First-principles data

- SnPb5SeS5 (Pm, monoclinic): DFT-HSE06 mean bond length at the S site for 6-fold coordination 2.988 Å, mean bond length at the Se site for 6-fold coordination 3.038 Å
- La4MgCaS6 (P2/m, monoclinic): DFT-r2SCAN mean bond length at the S site for 6-fold coordination 2.885 Å